TiN(100) (clean surface), surface Ti atom (bonded to 5 N, and to Ru of the adsorbate; 0.1 Å above the adsorbate-free surface's top heavy atom) beside the adsorbed product of the step Ru(dmbd)(CO)3 → Ru(dmbd)(CO)2* + CO* (dmbd = 2,3-dimethylbutadiene), θ = 0.86 nm⁻² by r2SCAN ΔSCF on r2SCAN+rVV10 geometries (remark: its lab check passed, but had no case like this; its calibration, in a metal, may not carry over; the product may have lower forms) → titanium 2p3/2 electron binding energy below the Fermi level after calibration against a single experimental peak 455.15 eV
bare C54-TiSi2(001), surface Ti atom (bonded to 8 Si, and to Cl of the adsorbate; 0.1 Å above the adsorbate-free surface's top heavy atom) beside intact adsorbed AlMe2Cl, coverage 0.64 per nm² by RPBE ΔSCF on r2SCAN+rVV10 geometries (remark: its lab check passed, but had no case like this; the thin slab distorts; the surface is metastable, as it has a lower form; its calibration, in a metal, may not carry over; at best metastable, as a reacted form is lower) → titanium 2p3/2 electron binding energy below the Fermi level after calibration against a single experimental peak 454.07 eV
hydroxylated anatase TiO$_{2}$(001) slab with 4.7 terminally bound OH per nm² of surface, surface Ti atom (bonded to 5 O, and to Cl of the adsorbate; 1.6 Å below the adsorbate-free surface's top heavy atom) beside the adsorbed product of the step O-H* + TiCl4 → O-TiCl3* + HCl, θ = 0.78 nm⁻² by PBEsol ΔSCF on r2SCAN+rVV10 geometries (remark: its lab check passed, but had no case like this; the real surface's full reconstruction is left out; its calibration, in a metal, may not carry over; the product may have lower forms; less sure for a transition metal in a compound) → titanium 2p3/2 ionisation energy referred to the adsorbate-free surface's vacuum level after calibration against a single measured line 462.98 eV
monoclinic HfO2(010) between TiN(001) electrodes with 3.7 more O per nm², Ti atom (bonded to 6 N at 2.10 to 2.15 Å; 4.2 Å into the electrode from the electrode's outer plane) in a stack by PBEsol ΔSCF on r2SCAN geometries (remark: atoms' shifts narrowly missed their lab check; one small model of the interface) → Ti 2p3/2 CEBE (zero at E$_{F}$, scale calibrated to one measured line) 455.43 eV, Ti 2p core-level shift relative to the mean binding energy inside the electrode 0.00 eV, initial-state (IS) term of the Ti 2p core-level shift (CLS) with the mean line inside the electrode set to zero 0.00 eV, core-hole screening contribution to the Ti 2p binding energy shift from the average line position inside the electrode 0.00 eV